Calculated properties

Crystal	Symmetry	Case	Method	Remark	Result
wurtzite ZnO	P63mc	N on O's site, charge +1, spin 1, about C1 symmetry, nucleus: O with 4 Zn at 1.96 to 1.99 Å, 3.12 Å from the atom with the most spin	DD-PBE0 on HSE06 geometries	this charge is never the stable one	isotropic part of the ¹⁷O hyperfine tensor -3.34 MHz; uniaxial hyperfine constant b of the oxygen-17 nucleus (A∥ = a + 2b) -3.67 MHz; oxygen-17 quadrupole coupling constant (QCC) -0.63 MHz; net spin within the atom's Voronoi cell 0.038 electrons
oxygen vacancy (V_O) in amorphous indium gallium zinc oxide with In:Ga:Zn = 2:1:2	-	161-atom cell, configuration 1	DD-PBE0 + transition-state theory with r2SCAN prefactors	a learned potential made the glass; not checked against measurements; corrected for the glass's own relaxation	activation energy of the defect's diffusivity at charge +2, 100 to 400 °C 1.22 eV; lg(D0 / cm² s⁻¹), charge state +2, Arrhenius fit over 100–400 °C -2.3
F_1 on Ag(111)	-	-	DFT-PBEsol	the same calculation in r2SCAN+rVV10 missed its lab check on barriers	lowest hopping diffusion barrier 0.115 eV
a free-standing (001) film of 6 cation layers cut from polar orthorhombic (Pca21) Hf0.5Zr0.5O2	-	polar axis c, Hf and Zr in alternate planes, with 1 × (O replaced by N on the positive face and O replaced by F on the negative face) per 26 Å² cell	r2SCAN+rVV10	not checked against measurements	average cation Bader charge in cation layer 1 (counted from the positive polar surface) 2.51 e; average cation Bader charge in cation layer 2 (counted from the positive polar surface) 2.60 e; average cation Bader charge in cation layer 3 (counted from the positive polar surface) 2.67 e; average cation Bader charge in cation layer 4 (counted from the positive polar surface) 2.67 e; average cation Bader charge in cation layer 5 (counted from the positive polar surface) 2.67 e; average cation Bader charge in cation layer 6 (counted from the positive polar surface) 2.64 e
Al	Fm-3m, no. 225	Al-site Sn impurity at the 60° dislocation (b = 1/2⟨110⟩), dislocation with b = 1/2⟨110⟩ lying along ⟨110⟩ in the (111) slip plane, defect–image distance 8.5 Å along the line	RPBE on PBEsol geometries	the same calculation in r2SCAN missed its lab check	defect–dislocation binding energy, positive for attraction 0.42 eV
Pd4 cluster adsorbed on the bare theta-TaN(0001) surface with Ta termination	-	most favorable adsorption geometry found, cluster unreacted with the surface	r2SCAN+rVV10	this method missed its lab check; a larger cell may hold a lower, longer shape; the program warned about an electronic state; the slab's magnetism may be an artefact	average adatom–adatom binding energy per atom of the cluster, isolated-adatom reference (positive = attractive) 0.06 eV; dissociation energy for loss of one atom as an isolated adatom 0.11 eV; per-atom atomisation energy of the adsorbed cluster into gas-phase atoms, leaving the clean slab 5.45 eV; dissociation energy into adsorbed 2-atom and 2-atom clusters 0.26 eV
nitrided SiO2 film on the Si(110) substrate	-	model's 5 Si atoms bonded to three Si and one N in the Si in a stack	PBEsol on HSE06 geometries	atoms' shifts narrowly missed their lab check; one small model of the interface; the frozen core made Si's shifts 12% too large in test molecules	mean initial-state Si 2p BE shift vs. the mean line inside the Si 0.28 eV; minimum initial-state Si 2p core-level shift relative to the mean line inside the Si -0.11 eV; highest Si 2p binding energy shift in the initial-state approximation, referenced to the average inside the silicon 0.75 eV
clean Ru(0001) surface	-	Cl atom (in Cl3Mo; bonded to Mo, and to Ru of the surface; Cl-Mo 2.36 Å, Cl-surface Ru 2.57 Å) of the adsorbed product of the step MoCl4* → MoCl3* + Cl* (earlier: MoCl5 dissociates at its bond to Cl), 0.99 nm⁻² coverage	RPBE ΔSCF on r2SCAN+rVV10 geometries	not checked against measurements; the product may have lower forms	Cl 2p3/2 binding energy shift relative to Cl bonded to H in gas-phase HCl (work function of the adsorbate-free surface added) -3.74 eV
low-density amorphous structure of InGaZnO4 at 4.75 grams per cubic centimetre	-	O atom (bonded to 1 Ga and 2 Zn; 3.68 Å from the defect) at an O vacancy (charge 0; the missing O was bonded to 2 Ga and 1 Zn; nearest metals Ga at 2.1 Å, Ga at 2.4 Å, Zn at 2.6 Å, In at 3.6 Å and In at 3.6 Å)	LAK on r2SCAN geometries	such values missed their lab check; a learned potential made the glass	oxygen-17 quadrupolar coupling C_Q 4.48 MHz
non-crystalline In-Ga oxide of metal composition In:Ga = 3:1	-	O atom (bonded to 3 In and 1 Ga; 3.35 Å from the defect) at an O vacancy holding one H (charge -1; as H on metal; the missing O was bonded to 2 In and 1 Ga; nearest metals In at 2.0 Å, In at 2.0 Å, In at 3.4 Å, In at 3.4 Å and In at 3.5 Å)	DFT (r2SCAN)	not checked against measurements; a learned potential made the glass; metals trap two of the electrons, and in HSE06 such forms are almost never as stable as charge +1; without the cell's charged background, about 0.2 eV higher per unit of positive charge; with the core hole its sign may differ	initial-state oxygen 1s core-electron binding energy minus its mean value in the film without defects -0.29 eV; O 1s binding energy shift in the initial-state approximation, relative to the same atom without the defect -0.01 eV
amorphous HfO2 with 6.7 OH per nm²	-	S atom (bonded to H and C, and to Hf of the surface) of intact adsorbed HexSH, coverage 0.84 per nm²	HSE06 ΔSCF on r2SCAN+rVV10 geometries	its lab check passed, but had no case like this; one small patch, and a learned potential made the glass	S 2p3/2 core-electron binding energy (CEBE) from the adsorbate-free substrate's vacuum level on a scale anchored to one measured line 168.15 eV
non-crystalline In–Ga–Zn oxide with [In]:[Ga]:[Zn] = 4:1:1	-	O atom (bonded to 2 In and 2 Ga; 3.10 Å from the defect) at interstitial H (charge -1; as a hydroxyl; nearest metals In at 2.4 Å, In at 2.5 Å, In at 2.8 Å, In at 2.9 Å and In at 2.9 Å)	DFT (r2SCAN)	not checked against measurements; a learned potential made the glass; it may ionize in a larger cell; metals trap two of the electrons, and in HSE06 such forms are almost never as stable as charge +1; includes a lasting rearrangement of the glass; without the cell's charged background, about 0.2 eV higher per unit of positive charge; with the core hole its sign may differ	initial-state oxygen 1s core-electron binding energy minus its mean value in the film without defects 0.61 eV; O 1s binding energy shift in the initial-state approximation, relative to the same atom without the defect 0.18 eV
A15 V3Sb	Pm-3n, no. 223	relaxed using the r2SCAN functional	r2SCAN + SOC + Boltzmann transport with a constant mean free path	not checked against measurements	three-axis-averaged transverse orbital Δρ/ρ(0) at Bℓ = 100 T nm (ℓ the mean free path) 4.7 %; three-axis-averaged transverse orbital Δρ/ρ(0) at Bℓ = 1000 T nm (ℓ the mean free path) 110 %; relative resistivity change from orbital motion in a longitudinal magnetic field, averaged over three axes at Bℓ = 100 T nm 1.5 %; relative resistivity change from orbital motion in a longitudinal magnetic field, averaged over three axes at Bℓ = 1000 T nm 20 %
wurtzite GaN	P63mc, no. 186	complex of a F substitutional on N and a Ga vacancy, charge +1, spin 1, about Cs symmetry, nucleus: N with 3 Ga at 1.92 to 1.93 Å, with the most spin, mean of 2 alike	hybrid DFT (HSE06)	the ground state is unsure	l = 1 component of the spin population in the atom's PAW sphere 0.530 electrons
wurtzite Al0.67Sc0.33N with Be on 8.33% of the cation sites and O on 8.33% of the anion sites	-	0 GPa, Al28Sc16Be4N44O4 quasirandom supercell, single configuration, one polar domain	DFT (r2SCAN)	the same calculation in r2SCAN+rVV10 missed its lab check; functionals disagree widely	effective piezoelectric coefficient d33,f of a clamped film along c 12.17 pm/V
AlN(0001), with NH2 on three in four of the top Al atoms and NH3 on the rest	-	(dimethylamino)trimethylsilane adsorbed, 1.00 nm² cell	transition-state theory on ωB97M-V//r2SCAN+rVV10	not checked against measurements; the polar slab has an unscreened field	Arrhenius activation energy of molecular desorption at 250 °C 0.56 eV; log10 of the rate coefficient for molecular desorption in s⁻¹ at 150 °C 10.6; log10 of the rate coefficient for molecular desorption in s⁻¹ at 250 °C 11.9; log10 of the rate coefficient for molecular desorption in s⁻¹ at 350 °C 12.8